DFT results

We ran DFT-r2SCAN on Sn2GeSi5 (R3m) and found that its unit cell dimension a is 4.067 Å and its unit-cell edge length c is 39.97 Å.